Simulation summary

thortveitite-type scandium digermanate (#12); HSE06; computed min. direct gap: 6.36 eV; computed Eg (with SOC): 6.33 eV
K2NaSbO4 (#13); r²SCAN; bulk modulus B0: 63 GPa